formula; case; method; remark; result
OH-terminated α-cristobalite SiO2(101) with 4.9 OH nm⁻² as single silanols; "reaction Sn-O-H* + ZrCl4 → Sn-O-ZrCl3* + HCl (next cycle's ligand exchange; following O-H* + SnCl4 → O-SnCl3* + HCl and then O-SnCl3* + H2O → O-SnCl2(OH)* + HCl and then O-SnCl2(OH)* + H2O → O-SnCl(OH)2* + HCl and then O-SnCl(OH)2* + H2O → O-Sn(OH)3* + HCl; the grafted Sn is bonded to one O and one OH of the surface), 1.63 nm² surface cell"; RPBE//r²SCAN+rVV10; "not checked against measurements; includes a rearrangement of the surface; the starting surface has a lower form"; energy change on reactant adsorption (adsorbed minus separated) -0.46 eV
H-terminated Si(110) (one H per surface Si atom); "etch step I2(g) → I (on the site's neighbour I) + I (on the site's neighbour Si), with the surface's Si-Si (the named bond) parted (the first reaction of I2 near the Si-Si chain bond of (*Si)(*SiH)SiI2; once the site has reacted with 1 HI), 1.25 nm² supercell"; HSE06-D3(BJ)//r²SCAN+rVV10 with a ωB97M-V cluster correction; not checked against measurements; energy change on adsorption of the intact reactant (negative if bound) -0.51 eV
bare α-Al2O3(0001); reaction Zr(NEtMe)4 → Zr(NEtMe)3* + NEtMe* (dissociative adsorption), 1.37 nm² surface cell; RPBE//r²SCAN+rVV10; not checked against measurements; "energy change on reactant adsorption (adsorbed minus separated) -2.56 eV; reaction energy relative to the separated reactants -2.12 eV; ΔE_r (separated reactants → product) at the best site found -2.97 eV"
β-Si3N4(0001) with 6.0 OH and 6.0 NH per nm²; reaction O-H* + WF6 → O-WF5* + HF (first ligand exchange), 1.50 nm² cell; HSE06-D3(BJ)//r²SCAN+rVV10; "not checked against measurements; includes a rearrangement of the surface; other bonds change too"; energy change on reactant adsorption (adsorbed minus separated) -0.57 eV
Ge(100)(2×1)-Cl, one Cl atop each dimer atom; "etch step (*Ge)GeCl3 + F(g) → *Ge• + GeCl3F(g) (F• breaking the last Ge-Ge back bond; once the site has reacted with 2 Cl2), surface unit cell of 1.28 nm²"; HSE06-D3(BJ)//r²SCAN+rVV10 with a ωB97M-V cluster correction; "not checked against measurements; includes the strain of a crowded layer"; energy of adsorption before the reaction step (negative if bound) -0.33 eV